compound  symmetry  system  method  remark  formation energy per atom [eV per atom]  measured
Sc2CuGe3  P-6m2  -  PET-OMAD-S (machine-learned potential)  -  -0.5  -
ZnCuAgY  F-43m  -  DFT-HSE06  doubtful: it includes the strain energy of another functional's geometry  -0.2  -
ZrSi<sub>3</sub>C<sub>4</sub>  Amm2  -  revTPSS  doubtful: it includes the strain energy of another functional's geometry  -0.1  -
MgK<sub>2</sub>Cl<sub>2</sub>I<sub>2</sub>  I4/mmm  -  DFT-HSE06  -  -1.8  -
Cd<sub>2</sub>SnCaO<sub>4</sub>  Aem2  -  DFT (LDA)  doubtful: it includes the strain energy of another functional's geometry  -1.8  -
NbCl<sub>5</sub>  P6<sub>3</sub>/mmc  -  DFT (LDA)  -  -1.4  NbCl5 (C2/m): formation enthalpy = -787 kJ/mol (298 K)
RhSbSe<sub>4</sub>  C2/m  -  rVV10  -  -0.3  -
RbKPb2Bi2  P3m1  -  rev-vdW-DF2  doubtful: it includes the strain energy of another functional's geometry  -0.2  -
Nb<sub>3</sub>RuC<sub>2</sub>N<sub>2</sub>  P3m1  -  DFT-r2SCAN  -  -0.5  -
CsFeO2  Fd-3m  -  DFT-r2SCAN  not the ground state  -1.6  -
ScAu<sub>5</sub>S<sub>4</sub>  P-1  -  DFT-r2SCAN  -  -0.5  -
PoCl<sub>2</sub>  P4/mmm  input structure in space group P4/mmm  RPA@r2SCAN  -  -0.2  -